Simulation summary

* ScRuIrSn in F-43m: r2SCAN meta-GGA electron occupation of the 5s subshell per tin atom 1.3, occupied Sn 5s band centre relative to E<sub>F</sub> -9.24 eV, electron occupation of the 5p subshell per tin atom 2.7, occupied Sn 5p band centre relative to E<sub>F</sub> -4.69 eV
* rhombohedral KSb<sub>2</sub>O<sub>4</sub>H<sub>2</sub>Te<sub>2</sub> in R-3: r2SCAN meta-GGA electron occupation of the 2p subshell per oxygen atom 5.0, occupied O 2p band centre relative to the VBM -5.11 eV, electron occupation of the 1s subshell per hydrogen atom 0.4, occupied H 1s band centre relative to the VBM -9.42 eV, electron occupation of the 5s subshell per tellurium atom 1.9, occupied Te 5s band centre relative to the VBM -10.98 eV
* rhombohedral Zr<sub>3</sub>MnCo<sub>7</sub>Ir in R3m: r2SCAN meta-GGA electron occupation of the 4d subshell per zirconium atom 3.2, occupied Zr 4d band centre relative to E<sub>F</sub> -2.65 eV, electron occupation of the 3d subshell per manganese atom 5.5, occupied Mn 3d band centre relative to E<sub>F</sub> -2.96 eV, electron occupation of the 3d subshell per cobalt atom 7.8, occupied Co 3d band centre relative to E<sub>F</sub> -2.48 eV
* monoclinic C<sub>20</sub>H<sub>14</sub>F<sub>2</sub> in P2<sub>1</sub>/c: r2SCAN+rVV10 electron occupation of the 2p subshell per carbon atom 2.8, occupied C 2p band centre relative to the VBM -5.29 eV, electron occupation of the 1s subshell per hydrogen atom 0.7, occupied H 1s band centre relative to the VBM -5.93 eV, electron occupation of the 2p subshell per fluorine atom 5.3, occupied F 2p band centre relative to the VBM -6.69 eV
* Re3Te4Cl in P-1: r2SCAN+rVV10 electron occupation of the 5d subshell per rhenium atom 5.9, occupied Re 5d band centre relative to the VBM -3.39 eV, electron occupation of the 5s subshell per tellurium atom 1.8, occupied Te 5s band centre relative to the VBM -11.46 eV, electron occupation of the 5p subshell per tellurium atom 4.1, occupied Te 5p band centre relative to the VBM -3.23 eV
* Hf10NiSnSb4 in I422: r2SCAN meta-GGA electron occupation of the 5d subshell per hafnium atom 3.2, occupied Hf 5d band centre relative to E<sub>F</sub> -1.94 eV, electron occupation of the 3d subshell per nickel atom 8.7, occupied Ni 3d band centre relative to E<sub>F</sub> -1.99 eV, electron occupation of the 5s subshell per tin atom 1.2, occupied Sn 5s band centre relative to E<sub>F</sub> -8.57 eV
* TlNpH2Br8 in P-1: r2SCAN+rVV10 electron occupation of the 6s subshell per thallium atom 2.0, occupied Tl 6s band centre relative to the VBM -3.24 eV, electron occupation of the 6p subshell per thallium atom 0.8, electron occupation of the 6d subshell per neptunium atom 2.4, electron occupation of the 5f subshell per neptunium atom 3.8, occupied Np 5f band centre relative to the VBM -0.97 eV
* monoclinic K<sub>3</sub>Yb(SO<sub>4</sub>)<sub>3</sub> in Cc: r2SCAN meta-GGA electron occupation of the 3p subshell per potassium atom 6.0, occupied K 3p band centre relative to the VBM -10.98 eV, electron occupation of the 5d subshell per ytterbium atom 1.2, occupied Yb 5d band centre relative to the VBM -4.29 eV, electron occupation of the 4f subshell per ytterbium atom 13, occupied Yb 4f band centre relative to the VBM -1.32 eV